Computed values

Task: estimate the r2SCAN result for a Zn atom (bonded to 4 O; 3.12 Å from the defect) at an O vacancy holding two H (charge 0; as two H on metals; the missing O was bonded to 1 In, 1 Ga and 2 Zn; nearest metals Ga at 1.9 Å, Zn at 2.1 Å, Zn at 3.1 Å, In at 3.3 Å and In at 3.4 Å) in a-InGaZnO4 (cooling rate 270 K/ps) (remark: not checked against measurements; a learned potential made the glass; includes a lasting rearrangement of the glass; with the core hole its sign may differ).
Answer: initial-state Zn 1s binding energy relative to the average for zinc in the defect-free film -0.01 eV and defect-induced initial-state shift in the Zn 1s binding energy of the same atom -0.23 eV

Q: What does r2SCAN give for a Zn atom (bonded to 4 O; 3.43 Å from the defect) at an O vacancy (charge 0; the missing O was bonded to 1 In, 1 Ga and 1 Zn; nearest metals In at 1.1 Å, Zn at 1.8 Å, Ga at 2.9 Å, Zn at 3.1 Å and Zn at 3.3 Å) in amorphous oxide with a metal composition of In:Ga:Zn = 1:1:4 (remark: not checked against measurements; a learned potential made the glass; with the core hole its sign may differ)?
A: The initial-state Zn 1s binding energy relative to the average for zinc in the defect-free film is -0.04 eV and the defect-induced initial-state shift in the Zn 1s binding energy of the same atom is -0.09 eV.

Task: estimate the r2SCAN result for a Zn atom (bonded to 4 O; 2.94 Å from the defect) at an O vacancy holding two H (charge +2; as one H on metal and a hydroxyl; the missing O was bonded to 1 In, 1 Ga and 2 Zn; nearest metals Ga at 1.7 Å, Zn at 2.1 Å, Zn at 2.3 Å, In at 2.8 Å and Ga at 3.5 Å) in amorphous oxide with a metal composition of In:Ga:Zn = 1:3:2 (remark: not checked against measurements; a learned potential made the glass; without the cell's charged background, about 0.2 eV higher per unit of positive charge; with the core hole its sign may differ).
Answer: initial-state Zn 1s binding energy relative to the average for zinc in the defect-free film -0.03 eV and defect-induced initial-state shift in the Zn 1s binding energy of the same atom -0.03 eV

Q: What does r2SCAN give for a Zn atom (bonded to 4 O; 3.90 Å from the defect) at an O vacancy holding two H (charge +2; as one H on metal and a hydroxyl; the missing O was bonded to 3 In and 1 Zn; nearest metals In at 2.0 Å, In at 2.5 Å, In at 2.6 Å, Zn at 2.6 Å and In at 3.6 Å) in amorphous In-Ga-Zn oxide (In:Ga:Zn = 5:1:3) (remark: not checked against measurements; a learned potential made the glass; without the cell's charged background, about 0.2 eV higher per unit of positive charge; with the core hole its sign may differ)?
A: The initial-state Zn 1s binding energy relative to the average for zinc in the defect-free film is 0.14 eV and the defect-induced initial-state shift in the Zn 1s binding energy of the same atom is 0.06 eV.